DFT results

According to PBE0-D4//rev-vdW-DF2, the sublimation Ga2(C3H7S)6(s) → Ga2(C3H7S)6(g) (C3H7S has SMILES CC(C)[S-]) (molecular crystal, s.g. P-1, 1 formula unit per primitive cell, hypothetical, aluminum-analogue packing, disorder resolved into an ordered model) (remark: the same calculation in rev-vdW-DF2 missed its lab check on differences between like compounds) has an enthalpy change on sublimation at 298 K of 138.0 kJ mol⁻¹. According to HSE06 on r2SCAN geometries, an In atom (bonded to 6 O; 3.23 Å from the defect) at an O vacancy with one H 3.6 Å away (charge -1; as H on metal; the missing O was bonded to 3 In and 1 Zn; the metals nearest to the vacant site are In at 1.7 Å, In at 2.0 Å, In at 2.3 Å, In at 3.5 Å and In at 3.9 Å) in a-InGaZnO (In:Ga:Zn = 10:1:1) (remark: such values missed their lab check, which had only other elements; a learned potential made the glass; it may ionize in a larger cell; metals trap two of the electrons, and in HSE06 such forms are almost never as stable as charge +1) has a C_Q(¹¹⁵In) of -191 MHz.